NiPo in P63/mmc, (10-10) surface, 14.4 Å film by r2SCAN -> N(E) within ~0.2 eV of EF 0.639 states/eV per atom
Y3Te2S2 in C2/m, (001) surface, 7.2 Å film by r2SCAN+rVV10 -> N(E) within ~0.2 eV of EF 0.346 states/eV per atom
perovskite yttrium orthoferrite, (001)-oriented surface, film thickness 7.7 Å by PBEsol -> N(E) within ~0.2 eV of EF 0.376 states/eV per atom, spin polarization ratio near the Fermi energy -97.62 %, largest atomic spin magnetic moment 3.528 μ_B
Mo4Ti in R-3m, no. 166, (10-11)-oriented surface, film thickness 11.0 Å by rev-vdW-DF2 -> N(E) within ~0.2 eV of EF 0.871 states/eV per atom
BaRh2Sb in R-3m, (11-20) surface, 9.0 Å film by r2SCAN -> N(E) within ~0.2 eV of EF 0.453 states/eV per atom
NbTa2TiC4 in P4/mmm, no. 123, (110)-oriented surface, film thickness 6.6 Å by PBEsol (remark: doubtful) -> N(E) within ~0.2 eV of EF 0.264 states/eV per atom
La5Cu4Zn in P4/mmm, (101) surface, 7.1 Å film by r2SCAN+rVV10 (remark: doubtful) -> N(E) within ~0.2 eV of EF 0.991 states/eV per atom
CrCoP2 in P2_1/m, no. 11, (010)-oriented surface, film thickness 9.2 Å by LDA -> N(E) within ~0.2 eV of EF 0.851 states/eV per atom, spin polarization ratio near the Fermi energy 4.11 %, largest atomic spin magnetic moment 1.154 μ_B
Au2Zn3 in Fdd2, (010) surface, 13.2 Å film by r2SCAN (remark: doubtful) -> N(E) within ~0.2 eV of EF 0.258 states/eV per atom
LaCu2InGe in P4/nmm by GAM -> N(E) within ~0.2 eV of EF 0.462 states/eV per atom
SnZr8 in I4/mmm, no. 139, (110)-oriented surface, film thickness 20.4 Å by HSE06 -> N(E) within ~0.2 eV of EF 1.124 states/eV per atom
TaVSi in P4/nmm, (100) surface, 12.3 Å film by PBEsol -> N(E) within ~0.2 eV of EF 0.751 states/eV per atom